RuSbO4 (space group P21/c), at 300 K
functional: DFT-r2SCAN
cubic forces at classical thermal displacements percent of harmonic: 13
four phonon percent of heat carrying phonons scattering: 4
tunnelling percent of conductivity: 1

hexagonal Sr3SbBO3 (space group P63/mmc), at 600 kelvin
functional: DFT-r2SCAN
cubic forces at classical thermal displacements percent of harmonic: 22
four phonon percent of heat carrying phonons scattering: 13
tunnelling percent of conductivity: 13

tetragonal MgZn2WN4 (space group I-42m), at 600 kelvin
functional: DFT-r2SCAN
cubic forces at classical thermal displacements percent of harmonic: 22
four phonon percent of heat carrying phonons scattering: 11
tunnelling percent of conductivity: 2

La2YAgS5 (space group Cmc21), at 300 K
functional: DFT-r2SCAN
cubic forces at classical thermal displacements percent of harmonic: 18
four phonon percent of heat carrying phonons scattering: 17
tunnelling percent of conductivity: 34

trigonal Tm2O2(CN2) (space group P-3m1), at 600 kelvin
functional: DFT-r2SCAN
cubic forces at classical thermal displacements percent of harmonic: 22
four phonon percent of heat carrying phonons scattering: 17
tunnelling percent of conductivity: 10

W3MoTe2Se6 (space group P-6m2), at 300 K
functional: r²SCAN+rVV10
cubic forces at classical thermal displacements percent of harmonic: 12
four phonon percent of heat carrying phonons scattering: 2
tunnelling percent of conductivity: 0.00

orthorhombic DyAsSe (space group Pnma), at 300 kelvin
functional: DFT-r2SCAN
cubic forces at classical thermal displacements percent of harmonic: 17
four phonon percent of heat carrying phonons scattering: 8
tunnelling percent of conductivity: 2

orthorhombic MnFeGaO4 (space group Imma), at 300 kelvin
functional: r²SCAN+U
cubic forces at classical thermal displacements percent of harmonic: 16
four phonon percent of heat carrying phonons scattering: 4
tunnelling percent of conductivity: 3

inverse spinel Mg2SnO4 (space group Imma), at 300 kelvin
functional: DFT-r2SCAN
cubic forces at classical thermal displacements percent of harmonic: 15
four phonon percent of heat carrying phonons scattering: 3
tunnelling percent of conductivity: 2

monoclinic AgAlSeS (space group Cc), at 300 kelvin
functional: DFT-r2SCAN
cubic forces at classical thermal displacements percent of harmonic: 20
four phonon percent of heat carrying phonons scattering: 27
tunnelling percent of conductivity: 15

GeSi64 (space group P-43m), at 600 K
functional: DFT-r2SCAN
cubic forces at classical thermal displacements percent of harmonic: 22
four phonon percent of heat carrying phonons scattering: 11

tetragonal Cu2CoSiS4 (space group I-42m), at 300 kelvin
functional: DFT-r2SCAN
cubic forces at classical thermal displacements percent of harmonic: 19
four phonon percent of heat carrying phonons scattering: 14
tunnelling percent of conductivity: 1

rhombohedral K4HgAs2 (space group R-3m), at 300 kelvin
functional: r²SCAN+rVV10
cubic forces at classical thermal displacements percent of harmonic: 28
four phonon percent of heat carrying phonons scattering: 10
tunnelling percent of conductivity: 9

Er3O2F5 (space group Pnma), at 300 K
functional: DFT-r2SCAN
cubic forces at classical thermal displacements percent of harmonic: 15
four phonon percent of heat carrying phonons scattering: 17
tunnelling percent of conductivity: 17

NaBa3RuO6 (space group R-3c), at 600 K
functional: DFT-r2SCAN
cubic forces at classical thermal displacements percent of harmonic: 25
four phonon percent of heat carrying phonons scattering: 8
tunnelling percent of conductivity: 16

triclinic Gd3AlCrS7 (space group P1), at 300 kelvin
functional: DFT-r2SCAN
cubic forces at classical thermal displacements percent of harmonic: 18
four phonon percent of heat carrying phonons scattering: 5
tunnelling percent of conductivity: 20